Computed values

r²SCAN+D3(BJ) run on antimony arsenide (R3m), +3% shear strain between [11-20] and [0001] finished: electronic density of states near the Fermi level (within about 0.2 eV) = 0.067 states/eV per atom, E_strain = 3.071 meV/atom, shear stress component = 1.291 GPa